* trigonal Cm2O2Se [#164]: r2SCAN meta-GGA mean atomic basin volume of curium from Bader analysis 18.3 Å3, mean Bader atomic volume of oxygen 14.0 Å3, mean Bader atomic volume of selenium 29.6 Å3
* cubic cesium lead uranium sulfide Cs4PbU3S12 [#229]: r2SCAN+rVV10 mean Bader atomic volume of cesium 35.2 Å3, mean Bader atomic volume of lead 22.3 Å3, mean Bader atomic volume of uranium 17.6 Å3, mean Bader atomic volume of sulfur 30.2 Å3
* rhombohedral calcium scandium rhodium oxide Ca3ScRhO6 [#167]: r2SCAN meta-GGA mean Bader atomic volume of calcium 11.5 Å3, mean Bader atomic volume of scandium 8.8 Å3, mean Bader atomic volume of rhodium 11.0 Å3, mean Bader atomic volume of oxygen 13.1 Å3
* rhombohedral intermetallic K4HgBi2 [#166]: r2SCAN+rVV10 mean Bader atomic volume of potassium 27.8 Å3, mean Bader atomic volume of mercury 50.0 Å3, mean Bader atomic volume of bismuth 72.7 Å3
* monoclinic La3Si3Cl2 [#12]: r2SCAN+rVV10 mean Bader atomic volume of lanthanum 22.9 Å3, mean Bader atomic volume of silicon 25.7 Å3, mean Bader atomic volume of chlorine 28.1 Å3
* tetragonal nickel arsenide Ni6As [#123]: r2SCAN meta-GGA mean Bader atomic volume of nickel 11.1 Å3, mean Bader atomic volume of arsenic 15.5 Å3
* tetragonal niobium molybdenum antimonide Nb4MoSb4 [#87]: r2SCAN meta-GGA mean Bader atomic volume of niobium 16.1 Å3, mean Bader atomic volume of molybdenum 18.1 Å3, mean Bader atomic volume of antimony 27.2 Å3
* Sc2RuCu [Fm-3m]: r2SCAN meta-GGA mean Bader atomic volume of scandium 10.7 Å3, mean Bader atomic volume of ruthenium 26.1 Å3, mean Bader atomic volume of copper 18.7 Å3
* BaIn2O4 [P21/c]: r2SCAN meta-GGA mean Bader atomic volume of barium 23.3 Å3, mean Bader atomic volume of indium 12.1 Å3, mean Bader atomic volume of oxygen 14.0 Å3
* monoclinic mercury indium tin iodide HgIn2SnI4 [#12]: r2SCAN+rVV10 mean Bader atomic volume of mercury 34.5 Å3, mean Bader atomic volume of indium 28.1 Å3, mean Bader atomic volume of tin 24.7 Å3, mean Bader atomic volume of iodine 44.2 Å3
* Nb6VMo5 [Immm]: r2SCAN meta-GGA mean Bader atomic volume of niobium 15.6 Å3, mean Bader atomic volume of vanadium 13.1 Å3, mean Bader atomic volume of molybdenum 18.6 Å3
* orthorhombic intermetallic MgAg3Sn2 [#63]: r2SCAN meta-GGA mean Bader atomic volume of magnesium 7.2 Å3, mean Bader atomic volume of silver 23.2 Å3, mean Bader atomic volume of tin 25.4 Å3
* trigonal rubidium iridium fluoride Rb2IrF6 [#164]: r2SCAN meta-GGA mean Bader atomic volume of rubidium 23.9 Å3, mean Bader atomic volume of iridium 12.0 Å3, mean Bader atomic volume of fluorine 14.4 Å3
* Al2SiTe6 [C2/c]: r2SCAN+rVV10 mean Bader atomic volume of aluminum 8.9 Å3, mean Bader atomic volume of silicon 16.4 Å3, mean Bader atomic volume of tellurium 45.3 Å3
* Sr4SnTe5 [I4]: r2SCAN+rVV10 mean Bader atomic volume of strontium 20.6 Å3, mean Bader atomic volume of tin 27.5 Å3, mean Bader atomic volume of tellurium 50.7 Å3
* monoclinic intermetallic RhPd2Ga8 [#12]: r2SCAN meta-GGA mean Bader atomic volume of rhodium 19.2 Å3, mean Bader atomic volume of palladium 18.6 Å3, mean Bader atomic volume of gallium 15.3 Å3